Calculated properties

- ordered W0.5Mo0.5Ge0.5Si1.5 (P4mm), +2.4% biaxial strain in the (001) plane: DFT-PBE unit cell dimension a 3.332 Å, length of lattice vector c 15.83 Å, calculated density 8.253 g cm⁻³, average distance from each atom to its closest neighbor 2.605 Å, shortest Si–X distance (X in the first shell) 2.564 Å, maximum distance from Si to its first-shell neighbors 2.743 Å
- B6InSb7 (R3m): DFT-PBE calculated density 5.846 g cm⁻³, average distance from each atom to its closest neighbor 2.330 Å, unit cell dimension a 3.688 Å, length of lattice vector c 74.66 Å, average distance from the B site to its 4 nearest neighbors 2.275 Å
- N2SiZn (R-3m), on the lattice of ZnGeN2: HSE06@PBE theoretical bandgap energy 2.78 eV
- RuRh intermetallic (P2/m): DFT-PBE unit cell dimension a 6.401 Å, cell length b 2.724 Å, length of lattice vector c 6.415 Å, calculated density 12.16 g cm⁻³, average distance from each atom to its closest neighbor 2.636 Å, angle between the a and c axes of the conventional cell 94.85 deg
- yttrium scandium niobium oxide Y2ScNbO7 (Cm), +1.2% biaxial strain in the (010) plane: DFT-PBE total energy per atom referenced to zero strain 2.168 meV/atom, ⟨σ∥⟩ (tension positive) 1.909 GPa
- ordered HgSe0.5Te0.5 (R3m), on the lattice of Cd2SeTe: SevenNet-l3i5 (machine-learned potential) (remark: without LO-TO splitting) top zone-centre optical mode 155 1/cm
- barium lead zirconium oxide BaPbZr2O6 (Pmm2), -1.5% biaxial strain in the (100) plane: DFT-PBEsol average volume per atom 14.2 Å³ per atom
- ordered TaAs1.5P0.5 (Cm), -2% uniaxial strain along [001]: PET-OMat-S (machine-learned potential) average volume per atom 17.7 Å³ per atom